Simulation summary

When an H atom (neighbours Ga at 1.57 Å (which has 3 O), In at 2.06 Å (5 O); nearest O at 2.49 and 2.55 Å) at interstitial H (charge -1; as H on metal; nearest metals Ga at 1.6 Å, In at 2.1 Å, In at 2.7 Å, Zn at 3.3 Å and In at 3.4 Å) in amorphous InGaZnO4 is calculated with HSE06 on r2SCAN geometries (remark: such values missed their lab check, which had only other elements; a learned potential made the glass; usually not the lowest form at this charge), the quadrupole coupling C_Q of ²H is 0.084 MHz and the field-gradient asymmetry η is 0.25. When an H atom (of a hydroxyl; nearest O at 1.002 and 1.73 Å; its O has Zn at 2.03 Å (which has 4 O), Zn at 2.11 Å (5 O), In at 2.28 Å (5 O)) at interstitial H (charge +1; as a hydroxyl; nearest metals Zn at 2.4 Å, Zn at 2.5 Å, Zn at 2.7 Å, Ga at 2.9 Å and In at 2.9 Å) in amorphous indium gallium zinc oxide with an atomic ratio of In:Ga:Zn = 1:3:6 is calculated with r2SCAN meta-GGA (remark: such values missed their lab check, which had only other elements; a learned potential made the glass), the quadrupole coupling C_Q of ²H is 0.193 MHz and the field-gradient asymmetry η is 0.04.